{"compound": "tetragonal MnTe", "space_group": "No. 119", "system": "at p = 3 GPa", "method": "PBEsol", "a-axis lattice constant [Å]": 4.338, "ρ_calc [g/cm3]": 5.516, "mean nearest-neighbor separation [Å]": 2.615, "min. Te–1NN distance [Å]": 2.615, "longest Te–neighbour distance in the first coordination sphere [Å]": 2.615, "relative change in volume ΔV/V0 [%]": -6.161, "measured": "MnTe (hexagonal, P63/mmc) at ambient pressure: density = 6 g/cm³ (298 K)"}